Simulation summary

compound & space group & system & theory & remark & net p spin on the atom (in its PAW sphere) [electrons] \\
\hline
monoclinic HfO$_2$ & P2$_1$/c & Ag$_\text{Hf}$, charge 0, spin 1/2, about C1 symmetry, nucleus: O with 3 Hf at 2.06 to 2.16 Å and 1 O at 2.36 Å, 2.36 Å from the atom with the most spin & DFT-HSE06 & - & 0.156 \\
β-Ga$_2$O$_3$ & C2/m & Hf$_\text{Ga}$–Fe$_\text{Ga}$, charge +1, spin 5/2, on the Ga site with 6 O at a mean 2.00 Å and the Ga site with 6 O at a mean 2.00 Å, about C1 symmetry, nucleus: O with 2 Ga at 1.84 Å and 1 Fe at 1.96 Å, 1.96 Å from the atom with the most spin & DFT-HSE06 & - & 0.086 \\
sinoite (N$_2$OSi$_2$) & - & P$_\text{Si}$–C$_\text{N}$, charge +1, spin 1/2, about C1 symmetry, nucleus: O with 2 Si at 1.62 to 1.63 Å, 2.82 Å from the atom with the most spin & DFT-HSE06 & - & 0.016 \\
wurtzite AlN & P6$_3$mc & V$_\text{N}$–Sc$_\text{Al}$, charge -1, spin 1, about Cs symmetry, nucleus: N with 4 Al at 1.90 to 1.93 Å, 2.95 Å from the atom with the most spin & DFT-HSE06 & - & 0.030 \\
wurtzite GaN & - & Li$_\text{Ga}$–As$_\text{N}$, charge -1, spin 1/2, about C3v symmetry, nucleus: N with 3 Ga at 1.89 to 1.90 Å and 1 Li at 1.96 Å, 3.05 Å from the atom with the most spin, mean of 3 alike & DFT-HSE06 & - & 0.061 \\
corundum (Al$_2$O$_3$) & - & H$_\text{i}$–Y$_\text{Al}$, charge 0, spin 1/2, about C1 symmetry, nucleus: O with 3 Al at 1.83 to 1.96 Å, 1 H at 2.00 Å and 1 Y at 2.07 Å, 2.0 Å from the atom with the most spin & DFT-HSE06 & this charge is never the stable one & 0.037 \\
monoclinic ZrO2 & P21/c & Cl on O's site next to a vacancy of O, charge +2, spin 1/2, on the O site with 3 Zr at a mean 2.09 Å and the O site with 3 Zr at a mean 2.09 Å, about C1 symmetry, nucleus: O with 4 Zr at 2.09 to 2.27 Å, 2.09 Å from the atom with the most spin & DFT-HSE06 & - & 0.006 \\
HfZrO$_4$ (hafnium zirconium oxide) & Pc & Si$_\text{Hf}$–F$_\text{O}$, polar orthorhombic phase, Hf and Zr in alternate (001) planes, charge 0, spin 1/2, on the O site with 2 Hf and 1 Zr at a mean 2.11 Å, about C1 symmetry, nucleus: O with 1 Si at 1.70 Å and 2 Zr at 2.11 to 2.26 Å, 1.7 Å from the atom with the most spin & DFT-HSE06 & this charge is never the stable one & 0.026 \\
beta-N$_4$Si$_3$ & - & Hg$_\text{Si}$, charge 0, spin 1, about Cs symmetry, nucleus: N with 2 Si at 1.65 to 1.67 Å and 1 Hg at 2.04 Å, 3.45 Å from the atom with the most spin, mean of 2 alike & DFT-HSE06 & - & 0.059 \\
rutile O$_2$Ti & P4$_2$/mnm & Ir$_\text{Ti}$, charge +1, spin 1, about D2h symmetry, nucleus: O with 1 Ir at 1.97 Å and 2 Ti at 1.97 to 1.99 Å, 1.97 Å from the atom with the most spin, mean of 4 alike & DFT-HSE06 & - & 0.068 \\
cubic Y2O3 & Ia-3 & F on O's site next to Hf on Y's site, charge -2, spin 1, on the Y site with 6 O at a mean 2.28 Å, about C1 symmetry, nucleus: O with 4 Y at 2.21 to 2.32 Å, 2.23 Å from the atom with the most spin & DFT-HSE06 & - & 0.015 \\
antiferrodistortive O$_3$SrTi & - & Ru$_\text{Ti}$, charge +1, spin 3/2, about C1 symmetry, nucleus: O with 1 Ru at 1.91 Å, 1 Ti at 2.07 Å and 2 Sr at 2.66 to 2.74 Å, 1.91 Å from the atom with the most spin & DFT-HSE06 & some of the distortion may be the host's own & 0.127 \\
HfSiO4 & I41/amd & P on Si's site next to a vacancy of Si, charge 0, spin 1/2, about C1 symmetry, nucleus: O with 1 O at 1.31 Å, part of the defect and with the most spin & DFT-HSE06 & - & 0.570 \\
tetragonal rutile O$_2$Sn & - & Bi$_\text{Sn}$, charge 0, spin 1/2, about D2h symmetry, nucleus: O with 2 Sn at 2.04 Å and 1 Bi at 2.16 Å, 2.16 Å from the atom with the most spin, mean of 2 alike & DFT-HSE06 & - & 0.075 \\
zircon-type O$_4$SiZr & - & Y$_\text{Zr}$–N$_\text{O}$, charge 0, spin 1, about Cs symmetry, nucleus: O with 1 Si at 1.62 Å, 1 Zr at 2.20 Å and 1 Y at 2.27 Å, 2.7 Å from the atom with the most spin & DFT-HSE06 & - & 0.015 \\
wurtzite OZn & - & N$_\text{O}$–Ag$_\text{Zn}$, charge 0, spin 1, about C1 symmetry, nucleus: O with 3 Zn at 1.94 to 1.95 Å and 1 Ag at 2.23 Å, 3.46 Å from the atom with the most spin & DFT-HSE06 & the ground state is unsure & 0.056 \\
alpha-quartz SiO2 & P3221 & Zr on Si's site next to Zr on Si's site, charge +1, spin 1/2, about C1 symmetry, nucleus: O with 1 Si at 1.62 Å and 1 Zr at 1.93 Å, 2.47 Å from the atom with the most spin & DFT-HSE06 & - & 0.058 \\
hexagonal La$_2$O$_3$ & P$\bar{3}$m1 & N$_\text{O}$–F$_\text{O}$, charge -1, spin 1/2, on the O site with 6 La at a mean 2.73 Å and the O site with 4 La at a mean 2.39 Å, about Cs symmetry, nucleus: N with 4 La at 2.30 to 2.40 Å, part of the defect, 4.63 Å from the atom with the most spin & DFT-HSE06 & this charge is never the stable one; the defect's images may have set the spin's place & 0.019 \\
h-BN & P63/mmc & C on B's site next to Mg on B's site, at the measured lattice, charge -1, spin 1/2, about C1 symmetry, nucleus: N with 1 C at 1.41 Å and 2 B at 1.43 to 1.46 Å, 1.41 Å from the atom with the most spin & DFT-HSE06 & this charge is never the stable one & -0.008 \\
zinc blende AsGa & - & O$_\text{As}$–Be$_\text{Ga}$, charge -1, spin 1/2, about Cs symmetry, nucleus: O with 1 Be at 1.62 Å and 2 Ga at 2.02 Å, part of the defect, 3.08 Å from the atom with the most spin & DFT-HSE06 & this charge is never the stable one & 0.033 \\
rutile GeO2 & P42/mnm & Cr on Ge's site, charge +1, spin 1/2, about D2h symmetry, nucleus: O with 1 Cr at 1.88 Å and 2 Ge at 1.91 Å, 1.88 Å from the atom with the most spin, mean of 2 alike & DFT-HSE06 & - & -0.031 \\